DFT results

| formula | symmetry | case | theory | remark | result |
|---|---|---|---|---|---|
| InAs (F-43m) with Si on 3.7% of the In sites (6.6×10²⁰ cm⁻³) | - | periodic array of neutral dopants, at the undoped r2SCAN+rVV10 lattice, no spin-orbit coupling | HSE06 on r²SCAN geometries | not checked against measurements | free electrons per dopant 1; theoretical undoped host band gap 0.394 eV |
| a 5-layer stack of MoS2 in AbA BcB CaC AbA BcB stacking | - | sites lettered from the bottom, anions in capitals | LDA | not checked against measurements | difference in mean electrostatic potential at the atomic sites (layer 2 minus layer 1, counted from the bottom) -68.8 mV; difference in mean electrostatic potential at the atomic sites (layer 3 minus layer 2, counted from the bottom) -82.8 mV; difference in mean electrostatic potential at the atomic sites (layer 4 minus layer 3, counted from the bottom) -82.3 mV; difference in mean electrostatic potential at the atomic sites (layer 5 minus layer 4, counted from the bottom) -96.5 mV |
| gas-phase reaction AlCl2(OMe) → AlCl(OMe) + Cl | - | - | a collision-limit estimate on ωB97M-V//PBE0-D3(BJ) | not checked against measurements | log10 of an upper bound on the high-pressure rate constant in s⁻¹ at 200 °C -38.0; log10 of an upper bound on the high-pressure rate constant in s⁻¹ at 300 °C -28.4; log10 of an upper bound on the high-pressure rate constant in s⁻¹ at 400 °C -21.7 |
| β-Si3N4(0001) with OH at 6.0 × 10¹⁴ cm⁻² and NH at 6.0 × 10¹⁴ cm⁻² | - | ordered monolayer of the silanetriol C11H26O3Si (O-H* + R-Si(OH)3 → O-Si(OH)2R* + H2O, R = undecyl), 2 molecules per nm², 1 per cell | rev-vdW-DF2 | this kind of calculation missed its lab check; the silanes aren't cross-linked | monolayer thickness (top atom of the uncoated surface to top atom of the molecules, excluding H) 7.3 angstrom |
| the reaction Al(CH3CH(CH2)CH3)2* → Al(CH3CH(CH2)CH3)* + CH3CH(CH2)CH3* on Al/Rh-terminated RhAl(110) | - | - | RPBE//rev-vdW-DF2 | this method puts whole depositions too far uphill | reaction energy with each species adsorbed separately -0.33 eV |
| isolated Cu adatom on Cu(111) with 0.25 ML of Pd substituted into the surface layer | - | - | r²SCAN+rVV10 | the added element's arrangement is assumed | nearest Cu neighbor distance at the minimum-energy binding site 2.35 angstrom; vertical adatom height in the most favourable adsorption site, referenced to the clean surface's outermost atom 1.71 angstrom; QTAIM (Bader) charge at the minimum-energy site 0.09 e; adatom spin moment magnitude (Hirshfeld) at the preferred adsorption site 0.00 μB |
| orthorhombic Rh1 Si1 | Pnma | H interstitial, most stable site, H next to 3 Rh and 3 Si | r2SCAN | - | H Bader charge -0.08 e; H Bader volume 2.8 Å³ |
| I-loss channel forming TiI⁻ in DEA to gaseous TiI2 | - | - | B2GP-PLYP-D3(BJ)//ωB97X-D3(BJ) | not checked against measurements | thermochemical threshold at 0 K 2.43 eV |
| amorphous mixed oxide of indium, gallium and zinc in the atomic proportions 4:2:3 | - | In atom (neighbours O at 2.15, 2.15, 2.19, 2.23, 2.25 and 2.27 Å; nearest metal Zn at 3.03 Å; 4.32 Å from the defect) at an O vacancy (charge +1; the missing O was bonded to 1 In, 1 Ga and 1 Zn; nearest metals In at 1.5 Å, Zn at 2.1 Å, Zn at 2.8 Å, Ga at 3.2 Å and Ga at 3.4 Å) | LAK on r²SCAN geometries | not checked against measurements; a learned potential made the glass; the isotropic part lacks core polarization; this form is never the stable one in HSE06 | a_iso(¹¹⁵In) 51.1 MHz; A_min(¹¹⁵In) (hyperfine principal value of smallest magnitude) 50.1 MHz; middle eigenvalue of the In-115 hyperfine matrix (ordered by magnitude) 51.0 MHz; principal ¹¹⁵In hyperfine coupling constant of greatest magnitude 52.1 MHz |
| SiO2(101) (α-cristobalite, 4.9 single silanols/nm²) | - | loss peak (mostly the O-H stretch of weakly hydrogen-bonded OH bonded to Si) in the infrared difference spectrum (after less before, reacting groups only, field normal to the surface, 20 cm-1 line width) of the step O-H* + InMe3 → O-InMe2* + CH4, 1.6 nm² cell | r²SCAN+rVV10 | not checked against measurements; the product may have lower forms | IR band strength lost per cell, taken as that of one line with the same peak amplitude 18 km/mol |
| gas-phase dissociative ionization e⁻ + TeMe(NHMe) → TeMe⁺ + NHMe + 2 e⁻ | - | - | PBE0-D3(BJ)//ωB97X-D3(BJ) | not checked against measurements | thermochemical threshold at 0 K 10.19 eV |
| gaseous styrene | - | - | ωB97M-V//ωB97X-D3(BJ) | - | carbon 2p content of the orbital vacated by vertical electron removal 99 %; RMS radius of the vertically ionized orbital 2.3 angstrom |
| CaF2-type NiSi2 | - | Cd-for-Ni substitution | RPBE | not checked against measurements | principal value of the isotropic elastic dipole tensor, P (positive = expansive) 20.1 eV |
| amorphous In-Zn oxide (In:Zn = 1:3) | - | O atom (bonded to 2 In and 2 Zn; 3.09 Å from the defect) at an O vacancy holding one H (charge -1; as H on metal; the missing O was bonded to 1 In and 3 Zn; nearest metals In at 1.4 Å, Zn at 1.8 Å, Zn at 2.1 Å, Zn at 2.7 Å and Zn at 3.3 Å) | LAK on r²SCAN geometries | such values missed their lab check; a learned potential made the glass; it may ionize in a larger cell; metals trap two of the electrons, and in HSE06 such forms are almost never as stable as charge +1; the sign means little, as η is near 1 | ¹⁷O quadrupolar coupling constant C_Q 1.44 MHz |
| In2O3 (amorphous) | - | In atom (bonded to 5 O at 2.09 to 2.19 Å), defect-free, quenched sample 2 | r2SCAN | such values missed their lab check, which had only other elements; a learned potential made the glass; the sign means little, as η is near 1 | ¹¹⁵In NMR quadrupolar coupling parameter C_Q -147 MHz; quadrupole asymmetry parameter η 0.96 |
| amorphous ternary oxide containing indium and zinc in a mole ratio of 1 to 5 | - | O atom (bonded to 4 Zn at 1.92 to 2.09 Å), defect-free, quenched sample 1 | HSE06 on r²SCAN geometries | such values missed their lab check; a learned potential made the glass; the sign means little, as η is near 1 | ¹⁷O quadrupolar coupling constant C_Q 1.61 MHz |